{"formula": "polar o-phase (Pca21) HfO2 (100) film with 3 layers of metal ions and vacuum on both sides", "case": "polar axis c, bare", "xc": "r2SCAN+rVV10", "remark": "not checked against measurements; it may have no barrier to the lower form; only metastable; the k-mesh can miss a band edge", "ionisation energy (mean of both faces) [eV]": 6.91, "electron affinity averaged over both surfaces [eV]": 3.25, "calculated VBM–CBM gap (counting any surface states) [eV]": 3.65}
{"formula": "m-Hf0.5Zr0.5O2 (010) slab in vacuum (P21/c, 12 cation layers)", "case": "Hf and Zr in alternate planes, bare", "xc": "one-shot HSE06 on r2SCAN+rVV10 orbitals and geometries", "remark": "not checked against measurements; the k-mesh can miss a band edge", "ionization potential (IP) at the face with the higher vacuum level [eV]": 8.92, "IP (surface with the lower vacuum level) [eV]": 8.84, "electron affinity (EA) at the higher-vacuum-level face [eV]": 3.69, "EA (lower-vacuum-level face) [eV]": 3.61, "calculated VBM–CBM gap (counting any surface states) [eV]": 5.23}
{"formula": "vacuum-separated ZrO2 (111) slab containing 5 cation planes and constructed from the nonpolar orthorhombic structure (space group Pbcn)", "case": "indexed on a 5.0 × 5.6 × 5.2 Å cell, with 2 H2O taken up on each face per 48 Å² cell", "xc": "one-shot HSE06 on r2SCAN+rVV10 orbitals and geometries", "remark": "not checked against measurements; the Pbcn crystal isn't quite a minimum; it may have no barrier to the lower form; sensitive to the arrangement of H; only metastable; the k-mesh can miss a band edge", "ionisation energy (mean of both faces) [eV]": 8.30, "electron affinity averaged over both surfaces [eV]": 2.18, "calculated VBM–CBM gap (counting any surface states) [eV]": 6.12}